Calculated properties

Task: estimate the hybrid DFT (HSE06) result for Ti3Sn7O20 [Cmmm, orthorhombic].
Answer: theoretical electronic band gap 3.70 eV

Task: estimate the hybrid DFT (HSE06) result for C16H28N2O5S [P1, triclinic].
Answer: theoretical electronic band gap 6.21 eV